DFT results

r²SCAN+rVV10 run on Mg2Ga2Se4S(0001) surface (space group P-3m1) finished: surface energy γ = 0.1 J m-2
r2SCAN meta-GGA run on In3SiCN3(011) surface (space group Pm) (remark: may be polar) finished: surface energy γ = 1.5 J m-2
r²SCAN+rVV10 run on cubic Laves phase ScAl2(111) surface finished: surface energy γ = 1.6 J m-2
DFT (PBEsol) run on Sc6Mg2C(111) surface (space group Fm-3m) finished: surface energy γ = 1.2 J m-2
r²SCAN+rVV10 run on Ag8In7TcTe8Se8(021) surface (space group C2) finished: surface energy γ = 0.4 J m-2
r2SCAN meta-GGA run on TaRhGa(100) surface (space group Pnma) finished: surface energy γ = 2.1 J m-2
r²SCAN+rVV10 run on K2PdAs2(130) surface (space group Cmcm) (remark: may be polar) finished: surface energy γ = 0.5 J m-2
r2SCAN meta-GGA run on Tm3Mg2Al (space group Cmmm), (100) surface finished: surface energy γ = 1.1 J m-2
r2SCAN meta-GGA run on antiperovskite Ni3CdC(310) surface, no spin finished: surface energy γ = 1.8 J m-2
r²SCAN+rVV10 run on Pr5AgSn3(0001) surface (space group P6_3/mcm) finished: surface energy γ = 1.0 J m-2
r2SCAN meta-GGA run on ScGeO(100) surface (space group P4/nmm) finished: surface energy γ = 0.9 J m-2
r2SCAN meta-GGA run on MnCoB(100) surface (space group Fmmm) finished: surface energy γ = 2.5 J m-2
r2SCAN meta-GGA run on Cu9SbAs2S12(110) surface (space group I-42m) finished: surface energy γ = 0.4 J m-2
r2SCAN meta-GGA run on LuAgGe(21-31) surface (space group P-62m) finished: surface energy γ = 1.4 J m-2
r2SCAN meta-GGA run on Ca35PdN12Te18(110) surface (space group P1) finished: surface energy γ = 0.6 J m-2
r2SCAN meta-GGA run on Cu2InBSe4(111) surface (space group I-42m) (remark: may be polar) finished: surface energy γ = 0.4 J m-2